{"formula": "ReVS3Se", "sg": "P3m1", "xc": "rVV10", "computed bandgap [eV]": 0.0}
{"formula": "PdAuZn10", "sg": "C2/m", "xc": "rMS-RPBEl", "computed bandgap [eV]": 0.0}
{"formula": "AlSiP", "sg": "R3m", "xc": "optB88-vdW", "computed bandgap [eV]": 1.2}
{"formula": "Zr4C3P", "sg": "Pm-3m", "xc": "HSE06", "computed bandgap [eV]": 0.0}
{"formula": "Ni3Zn3Ga", "sg": "R-3m", "xc": "HSE06", "computed bandgap [eV]": 0.0}
{"formula": "Mg3ZnO4", "sg": "P-6m2", "case": "at 6 GPa", "xc": "r2SCAN", "computed bandgap [eV]": 3.2}
{"formula": "Ga4Al", "sg": "C2/m", "xc": "HSE06", "computed bandgap [eV]": 0.0}
{"formula": "BaSr2Cd", "sg": "I4/mmm", "case": "same cell size and shape as BaSr2Zn", "xc": "HSE06", "computed bandgap [eV]": 0.0}
{"formula": "Cd2HgSeTe2", "sg": "C2", "xc": "HSE06", "computed bandgap [eV]": 1.0}
{"formula": "HgCd3O4", "sg": "Pmmm", "case": "under uniaxial strain of +1.5% in the [010] direction", "xc": "HSE06", "computed bandgap [eV]": 0.0}
{"formula": "ZrCo2P2", "sg": "P-3m1", "case": "+3% uniaxial strain along [11-20]", "xc": "HSE06", "computed bandgap [eV]": 0.0}
{"formula": "Sn2Se2S", "sg": "Pm", "xc": "optPBE-vdW", "computed bandgap [eV]": 0.0}